We ran HSE06 with spin–orbit coupling on InAs0.375P0.625/InAs on InP(001) and found that its electron barrier from the first layer into the second is -0.300 eV, its hole barrier from the first layer into the second is -0.337 eV, its theoretical first layer's gap is 0.956 eV and its theoretical second layer's gap is 0.319 eV. When polar orthorhombic hafnia-structured ZrO2(100) covered by W(110) is calculated with r2SCAN+rVV10, the spacing is 1.45 Å.